Computed values

optB88-vdW on rev-vdW-DF2 geometries run on bare (001)-oriented monoclinic HfO2 surface, ordered monolayer of the thiol C2H6S (R-SH → RS* + H*, R = ethyl, H* on a surface anion), 2-molecule cell, 2.53 molecules/nm² (remark: this kind of calculation missed its lab check; such changes were mostly too negative) finished: change in work function on coating (the step in the vacuum level, with no band bending) = -0.88 eV
BEEF-vdW on rev-vdW-DF2 geometries run on adsorbate-free Cu(111) surface, ordered monolayer of the phosphonic acid C18H39O3P (R-PO(OH)2 → RPO3H* + ½ H2, R = octadecyl), 1-molecule cell, 4.55 molecules/nm² (remark: this kind of calculation missed its lab check; such changes were mostly too negative) finished: change in work function on coating = -0.84 eV